Compound, System, Theory, Remark, Result
Mo(110) surface covered by half a monolayer of oxygen on triply coordinated sites in a (2×1) pattern, "RuO4 adsorbed, lateral cell area: 1.12 nm²", rev-vdW-DF2//r2SCAN+rVV10, not checked against measurements; includes a rearrangement of the surface; the adsorbed molecule has a nearly broken bond, molecular ΔE_ads (negative for binding) -6.35 eV
an O vacancy near the interface of amorphous SiO2 on amorphous InGaZnO4, "6.4 Å into the amorphous InGaZnO4 from interface 1, at a site bonded to 1 Ga + 1 In + 1 Zn", HISS, one site in one model; shallow levels aren't counted; a nearby site is lower; a lower state of another sort isn't counted; a lower structure may be missing, stable charge state at the VBM of amorphous InGaZnO4 2 e; stable charge state with the Fermi level at the conduction band minimum of a-InGaZnO4 0.00 e
Ga2O3 in the amorphous phase, "O atom (bonded to 3 Ga; to 4 Ga without the defect; 2.17 Å from the defect) at an O vacancy (charge 0; the missing O was bonded to 3 Ga; nearest metals Ga at 1.5 Å, Ga at 1.6 Å, Ga at 2.2 Å, Ga at 3.4 Å and Ga at 3.5 Å)", HSE06 on r2SCAN geometries, such values missed their lab check; a learned potential made the glass, ¹⁷O quadrupolar coupling constant C_Q 5.51 MHz
clean amorphous InGaZnO4 surface, "reaction MoO2Cl2 → MoO2Cl* + Cl* (dissociative adsorption), periodic cell with a 1.16 nm² cross section", r2SCAN+rVV10, one patch of a glass that a learned potential made; charges from the smooth valence density, total Bader charge of the atoms that came from the gas (at the transition state) -0.12 e; total Bader charge of the atoms that came from the gas (with the products adsorbed) -0.06 e
bare Si(100) slab with p(2×2) buckled dimer rows, "etch step Cl2(g) → 2 Cl (each on 1 Si) (Cl2 breaking its Cl-Cl bond), lateral cell area of 1.18 nm²", RPBE//r2SCAN+rVV10, not checked against measurements, "reaction energy ΔE_r from the isolated reactants to the product -4.48 eV; energy change of reaction from isolated reactants to product, best site found -4.45 eV"
"OH-terminated α-cristobalite SiO2(101), 4.9 single SiOH/nm²", "reaction O-Hf(C5H5)(OH)2* + H2O → O-Hf(OH)3* + CpH (co-reactant's ligand exchange; following O-H* + HfCp(NMe2)3 → O-Hf(C5H5)(NMe2)2* + HNMe2 and then O-Hf(C5H5)(NMe2)2* + H2O → O-Hf(C5H5)(NMe2)(OH)* + HNMe2 and then O-Hf(C5H5)(NMe2)(OH)* + H2O → O-Hf(C5H5)(OH)2* + HNMe2; the grafted Hf is bonded to one O of the surface), 1.63 nm² slab cell", transition-state theory on rev-vdW-DF2//r2SCAN+rVV10, r2SCAN+rVV10 missed its lab check on barriers; a higher saddle may lie on the way, log10 of the rate coefficient in s⁻¹ for crossing the barrier out of the adsorbed state at 300 °C 3.3; log10 of the rate coefficient in s⁻¹ for crossing the barrier out of the adsorbed state at 400 °C 4.8
T-phase (P42/nmc) ZrO2 (101) film with 10 layers of metal ions and vacuum on both sides, "Miller indices referred to a 3.6 × 3.6 × 5.2 Å cell, clean surface", PBEsol on r2SCAN+rVV10 geometries, not checked against measurements, "E_surf (mean of both faces) 1.19 J/m²; relative energy ΔE referenced to monoclinic P21/c bulk 248.1 meV per cation; relative energy of the parent bulk polymorph, referenced to bulk monoclinic P21/c 78.7 meV per cation; size of the vacuum-level shift from one face to the other 0.00 eV"
one Cu atom on free-standing monolayer 1H-WS2 with two neighbouring empty S columns, at the transition state for passing through, r2SCAN+rVV10, -, deformation energy of the sheet 1.68 eV